Calculated properties

formula; symmetry; system; method; remark; result
bare Ir(111); -; "O atom (in C10H9Co2O4; bonded to C; O-C 1.14 Å; one of 2 alike) of reacted dicobalt hexacarbonyl tert-butylacetylene (split into C10H9Co2O4 (on Ir), 2 × CO (on Ir) and H (on Ir)), coverage 0.63 per nm²"; r²SCAN+rVV10; other products may be lower; height along the surface normal, measured from the adsorbate-free slab's topmost heavy atom 4.9 Å
hydrogen-passivated Si(100)-2×1 surface with one hydrogen atom on each dimer atom; -; etch step (*Si)2(*SiH)SiH + OH(g) → (*Si)2(*SiH)Si• + H2O(g) (OH• taking H), in-plane cell area of 1.18 nm²; HSE06-D3(BJ)//r²SCAN+rVV10 with a CCSD(T) cluster correction; "this method missed its lab check on barriers; no saddle was found; semilocal DFT tends to lower or remove radicals' barriers"; overall barrier height (greatest energy of any state above any preceding one, desorption steps included) 0.20 eV
the reaction Hf(N(CH3)2)3(Cp)* → Hf(cyclo[CCHCHCHCH])(N(CH3)2)3* + H* on Hf/N-terminated HfN(100); -; -; rev-vdW-DF2; -; "C-H bond length in the transition state (breaking bond) 1.55 Å; absolute value of the transition-state imaginary frequency, frozen slab 1035 cm⁻¹; Bader charge on the adsorbate in the transition state (net) -1.36 e; ZPE difference between transition state and initial state -0.25 eV"
dried non-crystalline SiO2 with strained, surface-exposed Si and free OH at an areal density of 1.4 nm⁻²; -; "C atom (bonded to 3 H and C; one of 6 alike) of intact adsorbed SiH2(NHtBu)2, adsorbed at an areal density of 0.69/nm²"; HSE06 ΔSCF on r²SCAN+rVV10 geometries; "not checked against measurements; one small patch, and a learned potential made the glass; the surface is metastable, as it has a lower form"; core-level C 1s binding-energy shift (relative to C bonded to 3 H and C in gaseous SiH2(NHtBu)2) 0.68 eV
reaction Co(CH3C(O)CHC(CH2)O)(acac)* → Co(acac)* + CH3C(O)CHC(CH2)O* on Si-terminated CoSi2(111); -; acac: acetylacetonate; rev-vdW-DF2; "this method missed its lab check; the saddle has no imaginary mode on a rigid slab; the barrier may be too low, as DFT didn't follow the whole path"; intrinsic activation energy of the surface step, from the adsorbed reactant 0.05 eV
HI on Al-terminated θ-CuAl2(001) with 6.8 preadsorbed I atoms per nm²; -; A = 1.46 nm²; optB88-vdW//rev-vdW-DF2; the same calculation in rev-vdW-DF2 missed its lab check on clean surfaces; binding energy to the surface (negative if bound) -0.31 eV
wurtzite AlN; P63mc; P on Al's site, net spin 1 μB at charge -1 and 0 μB at charge -2; r²SCAN; "one charge is never the lowest (negative U); such values missed their lab check"; full width at half maximum of the emission band at 0 K for hole capture at charge -2 0.53 eV
monoclinic HfO2; P2_1/c, #14; magnesium-hydrogen pair (Mg_Hf–H_i), spin magnetic moments of 1 and 0 μB in charge states 0 and -1, respectively; r²SCAN; "one charge is never the lowest (negative U); such values missed their lab check"; "effective phonon energy at charge 0, 0/-1 configuration coordinate 22 meV; E_rel (q = -1, from the q = 0 geometry) 1.26 eV; Huang–Rhys factor S for relaxation in charge state -1 from the geometry of charge state 0 35; effective phonon energy at charge -1, 0/-1 configuration coordinate 31 meV; PL FWHM (0 K, electron capture, initial charge 0) 0.60 eV"
(0001) surface of β-Si3N4 terminated by NH2 (6.0 nm⁻²) and NH (6.0 nm⁻²); -; "etch step (*N)GeF3 + HF(g) → *NH + GeF4(g) (HF breaking the last Ge-N back bond; once the site has reacted with 2 HF; Ge in place of the reacting Si atom; the site also has a dative bond to *NH; the site also has a dative bond to *NH2), in-plane cell area of 1.50 nm²"; rev-vdW-DF2//r²SCAN+rVV10; "not checked against measurements; the reference surface relaxed to a lower form"; adsorption energy E_ads before reaction (negative = exothermic) -0.67 eV
MoOCl3I + HI → MoOCl2I2 + HCl protolysis transition state in the gas phase; -; singlet pathway; ωB97X-D3(BJ); -; "distance between the H and Cl atoms of the bond being made 1.88 Å; MBO(H···Cl) for the bond being formed 0.20"
GaP:O (F-43m, N_O = 3.9×10²⁰ cm⁻³, 1.56% of P sites); -; neutral dopants in a periodic supercell, undoped r2SCAN lattice parameters, without SOC; LAK on r²SCAN geometries; not checked against measurements; "computed average in-gap impurity band energy relative to the VBM 1.54 eV; computed lower edge of the in-gap impurity band relative to the VBM 1.15 eV; computed E_top − E_VBM for the impurity band in the gap 1.65 eV; in-gap impurity band filling 50 %; O contribution to the impurity band in the band gap 8 %; degree of localisation of the in-gap impurity band on the atoms neighbouring O 39 %"
Si dangling bond (two C, one N back bonds) with the Si exchanged for P, near the nitrided SiO2–4H-SiC(11-20) interface; -; 0.7 Å into the 4H-SiC from interface 1; HISS; "one site in one model; one charge is only metastable; the same calculation in HSE06 missed its lab check"; "(+2/+1) charge transition level above the VBM of 4H-SiC -0.18 eV; (0/-1) charge transition level above the VBM of 4H-SiC 4.63 eV; (0/-2) charge transition level above the VBM of 4H-SiC 4.38 eV; (-1/-2) charge transition level above the VBM of 4H-SiC 4.13 eV"
aq. reaction producing GeF(OGeH3)3 + GeH4 from HF + Ge(GeH3)(OGeH3)3; -; 1 M in pure H2O, no dissociation, no explicit solvent waters; ωB97M-V/C-PCM//B3LYP-D4; checked against only a few measurements; Δ_rG(25 °C) -38.7 kJ mol⁻¹
ferroelectric LiTaO3; R3c; P on Ta's site; HSE06; -; "d_min(P–O), q = +4 1.52 Å; magnitude of the P displacement from its lattice site for defect charge +4 0.70 Å; d_min(P–O), q = +2 1.52 Å; magnitude of the P displacement from its lattice site for defect charge +2 0.72 Å; d_min(P–O), q = 0 1.53 Å; magnitude of the P displacement from its lattice site for defect charge 0 0.53 Å"
interstitial O in a heterostructure of amorphous Al2O3 between TiN(001) electrodes; -; interface 1, 2.1 Å on the electrode side, density per area 8.6×10¹³ cm⁻²; PBEsol; "one site in one model; the defect moves or rebonds away from this site; includes a wider rearrangement of the stack; only its sign was checked against measurements"; electron barrier shift (positive for an increase in effective work function) -0.08 eV
Si-O bond breaking by H3PO4(aq) plus H3O⁺(aq) in SiO2 modeled as a Si(OSiH3)F2-OSiH3 cluster; -; explicit solvation by 3 extra waters, 1 molar etchant in preassociated form, associative channel; ωB97M-V/C-PCM//B3LYP-D4; "this method missed its lab check; the change with temperature is unreliable"; "base-10 logarithm of the per-bond Eyring rate in s⁻¹ at 80 °C and a pre-associated etchant concentration of 1 mol L⁻¹ -2.7; base-10 logarithm of the per-bond Eyring rate in s⁻¹ at 160 °C and a pre-associated etchant concentration of 1 mol L⁻¹ -1.9"
hexagonal La2O3; P-3m1, #164; aluminum-vacancy pair (Al_La–V_O), charge -2, spin 1, on the O site with 4 La at a mean 2.39 Å, about C1 symmetry, nucleus: La with 7 O at 2.32 to 2.78 Å, 3.84 Å from the atom with the most spin; HSE06; "hardly checked against measurements for such a metal; the ground state is unsure; probably depends on the cell's size; the orbital term is left out, and may be large; the isotropic part lacks core polarization"; "smallest-magnitude principal value of the HFC tensor A(¹³⁹La) 17.8 MHz; middle eigenvalue of the ¹³⁹La hyperfine interaction tensor (ordered by absolute value) 18.5 MHz; largest-magnitude principal value of the HFC tensor A(¹³⁹La) 18.8 MHz"
H loss from SiH4* to give SiH3* and H* on the Si-terminated (10-12) facet of NbSi2 already carrying 9.1 Cl adatoms per nm²; -; A = 1.53 nm²; r²SCAN+rVV10//rev-vdW-DF2; "the same calculation in rev-vdW-DF2 missed its lab check on clean surfaces' barriers; the surface itself rearranges; an adsorbed state may be short-lived; the layer has a lower arrangement that the search missed; the layer rearranges into a higher form than its reference, and a lower one may exist; the search may have missed a lower arrangement of the layer; may include a further rebuilding of the surface; the barrier may be far too high, as the top wasn't joined to the reactant; no saddle, as the path falls straight to the products"; activation energy along the proposed path, from the adsorbed reactant 0.54 eV
monoclinic ZrO2; -; lanthanum-hydrogen pair (La_Zr–H_i), charge -1, spin 1/2, about C1 symmetry, nucleus: La with 7 O at 2.26 to 2.46 Å, part of the defect, 3.61 Å from the atom with the most spin; HSE06; "hardly checked against measurements for such a metal; this charge is never the stable one; the isotropic part lacks core polarization"; "isotropic hyperfine constant a_iso of ¹³⁹La -3.75 MHz; ¹³⁹La dipolar hyperfine term A_dip (A∥ = A_iso + 2A_dip) 0.45 MHz"
InGaZnO4:Sc (R3m) at a doping concentration of 7.7×10²⁰ cm⁻³ (6.25% of Zn replaced); -; Ga and Zn ordered into separate layers, periodic impurities in the neutral charge state, lattice vectors from r2SCAN before doping, SOC off; TASK on r²SCAN geometries; the same calculation in HSE06 missed its lab check; "c-axis optical effective mass of the undoped host at the same electron density in the rigid-band approximation 0.414 m0; optical effective mass for E ⊥ c (pure host, rigid bands, equal electron count) 0.396 m0"
diamond (C); -; substitutional molybdenum impurity (Mo_C), charge state +2, off-center Mo, free-carrier scattering neglected; PBEsol (partly with r²SCAN force constants) + T-matrix and Boltzmann transport; "the same calculation in r2SCAN missed its lab check on dopants that give free carriers; rough, as it's largely extrapolated to long waves; from a small supercell, whose images affect the defect strongly"; lattice thermal conductivity (LTC) with 1 × 10^21 defects/cm^3 at room temperature 115 W m-1 K-1
gas-phase ion-pair formation e⁻ + VH(vinyl)3 → VH(vinyl)2⁺ (rearranged) + C2H3⁻ + e⁻; -; -; r²SCAN-D4//ωB97X-D3(BJ); not checked against measurements; 0 K thermochemical threshold energy 7.68 eV
ordered Ga0.5Al0.5Sb; P-4m2, #115; zinc replacing gallium (Zn_Ga), ordered structure, atoms exchanged with the bulk elements; r²SCAN+rVV10 with HSE06 band edges; not checked against measurements; "defect formation energy with E_F halfway between the VBM and CBM 0.29 eV; ground-state defect charge for E_F − E_V = E_g/2 -1 e"
bare Mo(110); -; gain peak (mostly the symmetric C-H stretch of CH3 bonded to C) in the infrared difference spectrum (after less before, reacting groups only, field normal to the surface, 20 cm-1 line width) of the step EtSH → SEt* + H* (EtSH dissociates at a bond to H), 1.1 nm² cell; r²SCAN+rVV10; "not checked against measurements; the product may have lower forms"; IR intensity gain per cell, expressed as a single line of equal peak height 4.4 km/mol
a-La2Si2O7; -; reaction Si-O + HF → Si-F + H-O of one molecule with one Si-O bond, at a single typical bond 1.61 Å long, where the attacked silicon has 4 Si–O bonds and the leaving oxygen has 1 O–Si and 3 O–La bonds, the reacting one at 94°, 96° and 145° to the others; r²SCAN+rVV10; "a learned potential made the glass; other bonds change too"; ZPE(pre-reaction complex) − ZPE(free molecule) − ZPE(empty glass) 0.05 eV
argutite (GeO2); -; technetium replacing germanium (Tc_Ge), charge +2, spin 1/2, about D2h symmetry, nucleus: Tc with 6 O at 1.88 Å, part of the defect and with the most spin; HSE06; "transition-metal guests' couplings missed their lab check; the orbital term is left out, and may be large"; "⁹⁹Tc principal hyperfine coupling constant of smallest magnitude -87.5 MHz; ⁹⁹Tc hyperfine A-tensor eigenvalue with the middle absolute value -144 MHz; ⁹⁹Tc hyperfine A-tensor eigenvalue with the largest absolute value -523 MHz; core-polarization correction to a_iso(⁹⁹Tc) -88.2 MHz"
bare amorphous InGaZnO4; -; band of the antisymmetric deformation of CH3 bonded to Ga (2 modes per cell) at the reacting site after the step AlMe2* → AlMe* + Me* (earlier: AlMe3 monomer dissociates at its bond to Me), 1.2 nm² cell; r²SCAN+rVV10; "such values missed their lab check in r2SCAN+rVV10; one small patch, and a learned potential made the glass; the product may have lower forms"; "intensity-weighted harmonic frequency ΣI_iω_i/ΣI_i 1442 cm⁻¹; harmonic wavenumber after deuteration (H → D) 1041 cm⁻¹"
Pt2Al3; P-3m1, #164; unsupported Ø 0.44 nm nanowire with [0001] axial orientation, made, 5-atom Al3Pt2 repeat unit, axial transport at 300 K; PBEsol on rescaled r²SCAN geometries; not checked against measurements; "ballistic conductance G with a rigid -0.2 eV shift of the Fermi level 1.98 G₀; ballistic conductance G with a rigid -0.1 eV shift of the Fermi level 1.53 G₀; ballistic conductance G with a rigid +0.1 eV shift of the Fermi level 1.03 G₀; ballistic conductance G with a rigid +0.2 eV shift of the Fermi level 1.60 G₀"
TaI5 + BCl3 → TaClI4 + BCl2I (gas-phase ligand exchange); -; -; r²SCAN-D4//ωB97X-D3(BJ); not checked against measurements; TS enthalpy at 298 K relative to separated reactants (singlet pathway, step 1 of 2) 11.8 kJ mol⁻¹
diffusion of the Ti vacancy along the Σ17 (410)[001] symmetric tilt grain boundary in rock-salt TiN; -; -; r²SCAN; not checked against measurements; defect segregation energy, E_seg, from the TiN bulk to the boundary (negative for attraction) -0.60 eV
a-MgAl2O4; -; one Kr atom, at one cell's bottleneck, in a ring of 4 Al, 2 Mg and 6 O atoms, centred 1.55 Å from the nearest atom of the undisturbed glass, closest contact Kr to Al 2.59 Å; r²SCAN on r²SCAN+rVV10 geometries; "not checked against measurements; a learned potential made the glass; bonds of the glass change; a lower path may be missing"; "E_a for permeation (highest transition state on the easiest route through the glass vs. the free gas) 5.58 eV; diffusion barrier (highest point on the lowest-barrier path through the glass, relative to the lowest-energy site) 4.23 eV"
gas-phase dissociative ionization e⁻ + CuF(hfac) → CuF⁺ + hfac + 2 e⁻; -; hfac: hexafluoroacetylacetonato; PBE0-D3(BJ)//ωB97X-D3(BJ); not checked against measurements; 0 K thermochemical threshold energy 13.66 eV